Computed values

[DFT (LDA)] In5AlN6 (P3m1, trigonal), neutral In vacancy (site 4 of 5), 36-atom supercell: net spin magnetisation per cell = 3 Bohr magnetons, maximum local spin moment = 0.817 Bohr magnetons
[DFT-PBEsol] FePt4Pd4 (I4/mmm, tetragonal): magnetic moment = 0.59 μB/atom